- W in Im$\bar{3}$m, cubic, random substitution of tungsten by nickel, defect-to-lattice-site ratio 3.0:100: DFT (PBEsol) typical spacing from one nickel atom to the closest other nickel atom 5.32 Å, typical separation of Ni from its nearest W neighbour 2.69 Å, typical spacing from one tungsten atom to the closest other tungsten atom 2.70 Å